{"compound": "ZnTe/GaSb heterojunction, (110) orientation, at the in-plane lattice constant of GaSb", "measured": "the interface of GaSb with ZnTe: valence band offset = 0.34 eV (GaSb's edge is the higher, (110) face, crystalline ZnTe on GaSb(110), photoemission)", "method": "HSE06 + spin-orbit coupling", "hole barrier from the first layer into the second [eV]": -0.782, "theoretical first layer's gap [eV]": 1.953, "theoretical second layer's gap [eV]": 0.593}